- Cd3 Hg2 S4 Se1 (I-4m2, No. 119): r2SCAN+rVV10 pressure dependence ∂ν_i/∂P of the highest-frequency vibration 5.8 cm-1/GPa, Grueneisen coefficient of the highest-lying vibrational mode 1.23, minimum Grüneisen coefficient of vibrational modes with wavenumbers of at least 50 cm-1 -2.5, K 61 GPa